Computed values

Sr6CdHf(BO3)6 (space group R-3) by r²SCAN shifted to the HSE06 gap -> long-wavelength refractive index 1.74, high-frequency dielectric constant 3.02, real part of the complex refractive index at 589 nm 1.76, static electronic birefringence 0.015, birefringence value (Δn) at λ = 589 nm 0.016, Abbe's number 59